Computed values

A (010) film of La3Au2As4 (about 8 Å thick (on the ordered crystal's own axes), with Bi for the outermost As) was studied in r²SCAN, where its work function Φ equals 4.2 eV.
Within LDA, the (110) facet of V2MoPd in P4/mmm, tetragonal (10.8 Å film) is found to have a work function Φ of 4.8 eV.